First-principles data

Al(N,N'-diisopropylacetamidinate)(C2H5)2 adsorbed on Al-terminated NiAl(100), iPr-amd: N,N'-diisopropylacetamidinate by detailed balance with unit sticking on rev-vdW-DF2 (remark: this method missed its lab check on binding energies; a bond is so stretched that an adsorbate may be little more than its pieces) → log10 k_des(200 °C) in s⁻¹ -1.0, log10 k_des(300 °C) in s⁻¹ 3.1, log10 k_des(400 °C) in s⁻¹ 5.9
clean GaN(10-10) slab, F atom (bonded to N of the surface) of reacted SF6 (split into F3S (on N), F (on N) and 2 × F (on Ga)), 1.01 nm⁻² coverage by r2SCAN on r2SCAN+rVV10 geometries (remark: other products may be lower) → Bader charge on F in the ground state -0.40 e
gaseous AuI, name: gold monoiodide by binary-encounter-Bethe (BEB) theory on G0W0 levels//ωB97X-D3(BJ) (remark: not checked against measurements) → maximum total electron-impact ionization cross section 12.3 Å², electron impact energy at maximum σ_ion 62 eV
a 2-atom Ni cluster on bare wurtzite ZnO(10-10), lowest form found, unreacted with the surface by rev-vdW-DF2 (remark: the same calculation in r2SCAN+rVV10 missed its lab check; the program warned about an electronic state) → E_bind per atom, free-atom reference (positive = stable) 3.07 eV
polar α-In2Se3-type monolayer In2S3 covered with a monolayer of ZrSe2, (1×1)/(1×1) heterostructure, polar layer lattice-matched by strain, upon switching its polarization from away from to toward ZrSe2 by optB86b-vdW (remark: not checked against measurements; rough, as the gap is nearly or fully closed; sensitive to the choice of valence shells) → energy change per unit area 0.79 meV/Å^2
amorphous In-Ga mixed oxide with a molar In-to-Ga ratio of 2:1, O atom (of those within 4 Å) whose 1s level changes most at an O vacancy holding one H (charge +1) by HSE06 on r2SCAN geometries (remark: such values missed their lab check; a learned potential made the glass; some sites aren't minima in HSE06; some sites include a lasting rearrangement of the glass) → mean abs(C_Q) of ¹⁷O bonded to 3 In and 1 Ga (8 sites) 2.73 MHz, mean abs(C_Q) of ¹⁷O over 3 sites coordinated by 4 In 2.69 MHz
monoclinic HfO2 (P21/c), S on O's site next to Si on Hf's site, charge -1, spin 1/2, on the O site with 4 Hf at a mean 2.20 Å, about C1 symmetry, nucleus: Hf with 6 O at 2.03 to 2.21 Å and 1 S at 2.50 Å, 4.33 Å from the atom with the most spin by DFT-HSE06 (remark: this charge is never the stable one) → spin density integrated over the atom's Voronoi cell 0.056 electrons, PAW-sphere s spin population of the atom 0.001 electrons, local p-channel spin population (PAW-sphere projection) 0.003 electrons, d-projected spin magnetization within the atom's PAW sphere 0.036 electrons
AlAs (F-43m), Si_Al at the As core of the 30° Shockley partial dislocation, Burgers vector 1/6⟨112⟩, line along ⟨110⟩, glide plane (111), core structure: glide set, with its core atoms paired along the line, one defect per 16.1 Å of line by DFT-r2SCAN (remark: this method missed its lab check in Si; includes the potential of a charged line, which depends on the cell) → E_b to the dislocation (E_b > 0 attractive), E_F − E_VBM = 0.69 eV 0.07 eV, E_b to the dislocation (E_b > 0 attractive), E_F − E_VBM = 1.05 eV 0.65 eV
hydroxylated monoclinic ZrO2(-111) surface (4.5 bridging OH/nm²), surface O atom (bonded to H and Zr, and to Cl of the adsorbate; 0.9 Å above the adsorbate-free surface's top heavy atom) beside intact adsorbed Cl2, 0.75 nm⁻² coverage by r2SCAN ΔSCF on r2SCAN+rVV10 geometries (remark: its lab check passed, but had no case like this; at best metastable, as a reacted form is lower; a bond of the surface opens) → O 1s initial-state shift vs. the substrate line 1.66 eV
amorphous multicomponent oxide with In, Ga and Zn cations in a mole ratio of 2:1:1, O atom (bonded to 3 In and 1 Ga; 3.24 Å from the defect) at an O vacancy holding one H (charge +1; as H on metal; the missing O was bonded to 3 In and 1 Zn; nearest metals In at 2.0 Å, Zn at 2.0 Å, In at 2.3 Å, In at 2.4 Å and Ga at 3.2 Å) by DFT-r2SCAN (remark: not checked against measurements; a learned potential made the glass; without the cell's charged background, about 0.2 eV higher per unit of positive charge; with the core hole its sign may differ) → initial-state O 1s core-level binding energy shift relative to the O average in the defect-free film 0.00 eV, ΔE_B(O 1s, initial state) with respect to the same site in the defect-free cell 0.10 eV
perovskite SrTiO3 with 1 Pb for Sr in 8 formula units, stress-free by DFT (LDA) (remark: not checked against measurements) → energy of formation from the perovskites, 0.875 SrTiO3 + 0.125 PbTiO3 7.1 meV per formula unit
amorphous Ga-Zn mixed oxide with a molar Ga-to-Zn ratio of 5:1, O atom (bonded to 3 Ga; 2.31 Å from the defect) at an O vacancy holding two H (charge 0; as two H on metals; the missing O was bonded to 3 Ga; nearest metals Ga at 1.9 Å, Ga at 2.1 Å, Ga at 2.6 Å, Ga at 3.0 Å and Ga at 3.4 Å) by LAK on r2SCAN geometries (remark: such values missed their lab check; a learned potential made the glass) → C_Q(¹⁷O) 4.68 MHz